First-principles data

Calculations on Sc8RuPtPd4Zn2 [C2/m] with HISS yield a near-Fermi-level density of states (DOS, window half-width ≈ 0.4 eV) of 0.415 states/eV per atom. With DFT-HSE06, we obtain for the (101) facet of GaFe4Ti5 [P4/mmm] (11.5 Å thick film) (remark: doubtful: it includes the strain energy of another functional's geometry) a surface formation energy of 2.79 J/m^2. Calculations on a neutral S interstitial in Zr3NbS8 [R-3m] (24-atom cell, from the pure elements) with PET-OMat-S (machine-learned potential) (remark: doubtful: it includes the strain energy of another functional's geometry) yield a formation enthalpy of 1.16 eV. Calculations on LiKRbAs [P2_1/m] with DFT-HSE06 (remark: doubtful: it includes the strain energy of another functional's geometry) yield a formation energy from the elements of -0.50 eV/atom. With PET-OMat-S (machine-learned potential), we obtain for CrNiMo2B2 [Pnc2] a formation energy from the elements of -0.22 eV/atom. With PET-OMat-S (machine-learned potential), we obtain for zirconium incorporated on the manganese sublattice in AlMn [Pm-3m] (1 of 16 replaced) an energy of substitution of 1.14 eV. With DFT-r2SCAN, we obtain for a neutral Si vacancy (site 4 of 4) in SnSi7C8 [C2] (48-atom cell) a total spin moment per cell of 2 μ_B and a largest local spin magnetic moment μ_spin of 0.457 μ_B. With DFT-HSE06, we obtain for Ni6In2C [P4/mmm] a near-Fermi-level density of states (DOS, window half-width ≈ 0.4 eV) of 0.437 states/eV per atom. With DFT-r2SCAN, we obtain for SnHgCu2SeTe3 [Cm] an a of 8.715 Å, a b of 8.721 Å, a lattice parameter c of 7.452 Å, a calculated density of 6.534 g/cm3, an average nearest-neighbor distance ⟨dNN⟩ of 2.549 Å and an average distance between Se and its 4 nearest neighbours of 2.555 Å. With DFT-PBEsol, we obtain for a (11-20) film of PtB (~9 Å thick, outermost Pt replaced by Ni) a near-Fermi-level density of states (DOS, window half-width ≈ 0.2 eV) of 0.226 states/eV per atom. With DFT-r2SCAN, we obtain for IrRu2Sc3 [P4/mmm] a near-Fermi-level density of states (DOS, window half-width ≈ 0.2 eV) of 0.541 states/eV per atom. With DFT-PBEsol, we obtain for germanium incorporated on the tungsten sublattice in scheelite-type WBaO4 [I4_1/a] (1 of 4 replaced) a total spin moment per cell of 2 μ_B and a largest local spin magnetic moment μ_spin of 0.402 μ_B.